Computed values

r²SCAN+rVV10 gives the reaction O-H* + Si2Cl6 → O-SiCl3* + SiHCl3 (first ligand exchange; SiCl3 = trichlorosilyl) on a-SiO2 at a surface coverage of 4.1 OH/nm² (1.45 nm² cell) (remark: one patch of a glass that a learned potential made) a ZPE(TS) − ZPE(adsorbed reactants) of -0.07 eV, a ZPE(TS) − ZPE(separated reactants) of -0.06 eV, a ΔZPE_ads (pre-reaction state) of 0.01 eV and a ZPE correction to the reaction energy from separated reactants to separated products of -0.03 eV.
r²SCAN+rVV10 gives the ligand transfer F* + AlCl(CH3)2 → Cl* + AlF(CH3)2, which hands Cl to a top Hf atom (originally bonded to 6 F; already with 1 Cl in place of as many F) on HfF4(100) surface (1.52 nm² cell) (remark: the saddle may be that of another motion) a ZPVE correction to the activation barrier from the adsorbed state of -0.02 eV and a zero-point vibrational energy correction to the TS energy, with separated reactants as the zero of energy of 0.04 eV.
r²SCAN+rVV10 predicts that the etch step (*N)2(*NH)SiF + HF(g) + HF(g) → (*N)(*NH)SiF2 + *NH + HF(g) (HF breaking the Si-N back bond (to *N), with a second HF as the proton's relay) on Si3N4 (amorphous, surface NH2: 4.3 nm⁻², surface NH: 4.3 nm⁻²) (at the Si that starts bonded to F at 1.61, N at 1.70, N at 1.78 and N at 1.82 Å, whose 1.78 Å bond breaks, 1.16 nm² cell) (remark: a proton is already shared or passed in the adsorbed state; one patch of a glass that a learned potential made; one site of one small amorphous model; the surface is metastable, as it has a lower form) has a change in zero-point energy from the adsorbed reactant to the transition state of 0.00 eV and a vibrational zero-point term in the energy of co-adsorption of both unreacted molecules of 0.17 eV.
r²SCAN+rVV10 predicts that the etch step (*Si)2(*SiH)Si• + HCl(g) → (*Si)2(*SiH)SiCl + H(g) (the dangling bond taking Cl from HCl) on (2×1)-reconstructed Si(100) surface with each dimer atom capped by a single H (1.18 nm² cell) has a change in zero-point energy from the adsorbed reactant to the transition state of -0.13 eV, a change in zero-point energy from the separated reactants to the transition state of -0.12 eV, a vibrational zero-point correction to ΔE_ads of the unreacted molecule of 0.01 eV and a ZPE correction to the reaction energy (separated reactants → separated products) of -0.14 eV.
r²SCAN+rVV10 predicts that the reaction O-H* + MgCp2 → O-Mg(C5H5)* + CpH (first ligand exchange) on hydroxylated monoclinic HfO2(001) with 7.6 bridging OH/nm² (1.06 nm² cell) has a difference in zero-point energy between the transition state and the adsorbed state of -0.12 eV, a ZPE correction to the apparent activation barrier, measured from the separated reactants of -0.12 eV, a zero-point vibrational contribution to ΔE_ads in the pre-reaction state of 0.00 eV and a ZPE correction to the reaction energy, separated reactants → separated products of -0.03 eV.
r²SCAN+rVV10 predicts that the ligand transfer F* + TiCl4 → Cl* + TiFCl3, which hands Cl to a top Ga atom (originally bonded to 5 F) on a-GaF3 (1.39 nm² cell) (remark: a ligand has nearly transferred in the adsorbed state; one site of one small amorphous model; the saddle may be that of another motion) has a ZPVE correction to the activation barrier from the adsorbed state of -0.02 eV.
r²SCAN+rVV10 predicts that the etch step (*C)2(*CF)CF + HF(g) → (*C)(*CF)CF2 + *CH (HF breaking the C-C back bond) on F-terminated diamond(100)-(2×1), one F per dimer atom (1.01 nm² cell) has a change in zero-point energy from the adsorbed reactant to the transition state of -0.07 eV, a change in zero-point energy from the separated reactants to the transition state of -0.04 eV, a vibrational zero-point correction to ΔE_ads of the unreacted molecule of 0.03 eV and a ΔZPE_rxn (separated reactants → product) of 0.18 eV.
r²SCAN+rVV10 predicts that the reaction O-H* + O-ZrCl3* → (O)2ZrCl2* + HCl (later ligand exchange; following O-H* + ZrCl4 → O-ZrCl3* + HCl; the grafted Zr is bonded to one O and two OH of the surface) on hydroxylated α-Al2O3(0001), with 15.3 bridging OH per nm² (1.37 nm² cell) (remark: other bonds change too; the saddle covers only part of the step) has a zero-point correction to the activation barrier of -0.13 eV.
r²SCAN+rVV10 predicts that the reaction N2H4 → NHNH2* + H* (dissociative adsorption) on bare Ni(111) (0.83 nm² cell) has a difference in zero-point energy between the transition state and the adsorbed state of -0.19 eV, a ZPE correction to the apparent activation barrier, measured from the separated reactants of -0.11 eV, a zero-point vibrational contribution to ΔE_ads in the pre-reaction state of 0.08 eV and a change in zero-point energy from the separated reactants to the product of -0.06 eV.
r²SCAN+rVV10 predicts that the etch step Cl2(g) → Cl (on a further Ge) + Cl (on the site's own Ge and its neighbour Ge), with the surface's Ge-Ge and Ge-Ge (the named bond) parted (the first reaction of Cl2 near the Ge-Ge chain bond of (*Ge)(*GeH)2GeCl) on Ge(110) with a single hydrogen atom chemisorbed on each first-layer germanium atom (1.36 nm² cell) has a change in zero-point energy from the adsorbed reactant to the transition state of -0.01 eV, a change in zero-point energy from the separated reactants to the transition state of 0.01 eV, a vibrational zero-point correction to ΔE_ads of the unreacted molecule of 0.02 eV and a ΔZPE_rxn (separated reactants → product) of 0.03 eV.
r²SCAN+rVV10 gives the reaction AlCl3 → AlCl2* + Cl* (dissociative adsorption) on bare Cu(111) surface (0.88 nm² cell) (remark: the saddle covers only part of the step) a difference in zero-point energy between the transition state and the adsorbed state of -0.01 eV and a ZPE correction to the apparent activation barrier, measured from the separated reactants of -0.01 eV.
r²SCAN+rVV10 predicts that the reaction SiH2Cl2(g) → SiH2Cl* + Cl* (dissociative adsorption; SiH2Cl goes to the In adatom and Cl to the In rest atom) at an adatom and the nearest rest atom (bare In and bare In) on In-adatom-stabilized clean InN(0001)-(2×2) surface (1.30 nm² cell) has a difference in zero-point energy between the transition state and the adsorbed state of -0.04 eV, a ZPE correction to the apparent activation barrier, measured from the separated reactants of -0.03 eV and a zero-point vibrational contribution to ΔE_ads in the pre-reaction state of 0.01 eV.
r²SCAN+rVV10 predicts that the reaction H* + H* → H2(g) (recombinative desorption) at neighbouring atoms of two dimers in one row (Si-H and Si-H) on H-terminated Ge(001)-(2×1) with Si as the outermost atomic layer (2.56 nm² cell) has a zero-point correction to the activation barrier of -0.10 eV and a zero-point vibrational contribution to the energy of reaction to the separated products of -0.15 eV.
r²SCAN+rVV10 predicts that the reaction In(CH3)2* → InCH3* + CH3* (decomposition of an adsorbed fragment; the group's CH3 moves to a surface In atom that is bonded to its site, and its In atom bonds to a surface In atom that is bonded to its site) at two bonded surface atoms (In-CH3 and P-In(CH3)2) on otherwise adsorbate-free InP(110) surface (1.47 nm² cell) (remark: the surface rearranged as it relaxed) has a ZPE correction to the activation barrier, measured from the start of the path of -0.03 eV and a ZPE(final state) − ZPE(initial state) of 0.01 eV.
r²SCAN+rVV10 gives the reaction F* + H* → HF(g) (recombinative desorption) at two top atoms that face each other across a trough (Ge-F and Sn-H) on H-covered Ge(110) surface, apart from the reacting sites (1.36 nm² cell) a zero-point correction to the activation barrier of -0.06 eV and a zero-point vibrational contribution to the energy of reaction to the separated products of 0.01 eV.